First-principles data

PBE gives Sn2SSe (space group P4/mmm) (+1.6% uniaxial strain along [100], other dimensions held) (remark: without LO-TO splitting) a highest-frequency Γ mode without LO–TO splitting of 92 1/cm.

MACE-MPA-0 (machine-learned potential) predicts that InAlSb2 (space group R3m) ((0001) biaxial strain, ε∥ = +1.5%, ε⊥ = 0) (remark: without LO-TO splitting) has a highest-frequency Γ mode without LO–TO splitting of 280 1/cm.

PBE predicts that β-LiAl (space group Fd-3m) (remark: without LO-TO splitting) has a highest-frequency Γ mode without LO–TO splitting of 360 1/cm.

MACE-MPA-0 (machine-learned potential) predicts that Mg2NbGeO6 (space group R3) (remark: without LO-TO splitting) has a highest-frequency Γ mode without LO–TO splitting of 619 1/cm.